DFT results

[PET-OMAD-S (machine-learned potential)] Ni3In2Se2 (R-3m), -0.75% biaxial strain in the (11-20) plane (remark: without LO-TO splitting): top optical phonon = 337 cm⁻¹
[PET-OMat-S (machine-learned potential)] Ir3Cu (Cmmm), uniaxial [100] strain of +2.4%, laterally clamped: lowest optical phonon at the zone centre (negative if imaginary) = 16.96 cm⁻¹
[PET-OMat-S (machine-learned potential)] Ti2Si (P4/nmm): energy of formation = -0.6 eV per atom
[DFT (PBEsol)] rhombohedral CuScO2: lowest optical phonon at the zone centre (negative if imaginary) = 131.6 cm⁻¹, mean electronic relative permittivity = 6.066, long-wavelength refractive index (mean over directions) = 2.463, birefringence (extraordinary less ordinary index) = -0.165
[rVV10] LaFAt2 (R3m): volume = 33 Å³ per atom
[DFT (PBEsol)] PdIr4 (I4/m): volume = 14 Å³ per atom
[SevenNet-0 (machine-learned potential)] TaAsO (P21/c) (remark: doubtful: it relaxed to a cell whose proportions differ from the given one's by over 8%): volume = 16 Å³ per atom
[HSE12s] KRbCs2F4 (P2/m): bulk modulus = 26 GPa
[LAK] VAuGa (P-62m) (remark: not the ground state): net moment = 0.8 μB per atom
[r2SCAN meta-GGA] MgZn3SeTe2S (Pm): mean electron mass = 0.15 electron masses
[HSE06 hybrid DFT] Sn2CuAg (P4/mmm) (remark: without LO-TO splitting): top optical phonon = 115 cm⁻¹
[LAK] W3Cr (Pm-3n): calculated band gap = 0.0 eV
[B3LYP] In5P2As2Sb (Imm2): calculated band gap = 0.6 eV
[DFT (PBEsol)] LaCoO3 (lanthanum cobaltite) (Imma), constrained to the LaAlO3 lattice: density of states within about 0.2 eV of the Fermi level = 0.740 states/eV per atom, spin polarisation near the Fermi level = -62.80 %, largest spin moment on one atom = 0.987 μB
[DFT (PBEsol)] TlNb8 (Fmmm): elastic Debye temperature = 304.4 K
[DFT (PBEsol)] V4GaC2As (P-6m2): bulk modulus = 201 GPa